Calculated properties

Task: estimate the r²SCAN0 result for Zn₂STe [P3m1, trigonal].
Answer: computed band gap 2.25 eV
When ZnS0.5Te0.5 (alloy) is measured, the band gap is 2.36 eV.

Task: estimate the PBE+U result for EuPd2Bi2 [P4/nmm].
Answer: energy of formation -0.58 eV per atom